crystal & case & method & remark & initial-state Te 3d core-level binding-energy shift relative to the perfect crystal, averaged over 3 atoms 3.4 Å from the defect center [eV] & initial-state Cd 3d core-level binding-energy shift relative to the perfect crystal, averaged over 3 atoms 4.4 Å from the defect center [eV] & initial-state Cd 3d core-level binding-energy shift relative to the perfect crystal, averaged over 3 atoms 4.8 Å from the defect center [eV] & initial-state Te 3d core-level binding-energy shift relative to the perfect crystal, averaged over 2 atoms 5.0 Å from the defect center [eV] & initial-state Cd 3d core-level binding-energy shift relative to the perfect crystal, averaged over 3 atoms 5.5 Å from the defect center [eV] & initial-state Te 3d core-level binding-energy shift relative to the perfect crystal, averaged over 3 atoms 6.2 Å from the defect center [eV] \\
\hline
sphalerite-type CdTe & Ag$_{Cd}$-V$_{Te}$ pair, defect charge of +1 & DFT-r2SCAN & such values missed their lab check, which had only other elements & 0.01 & 0.66 & 0.15 & 0.36 & 0.06 & 0.41 \\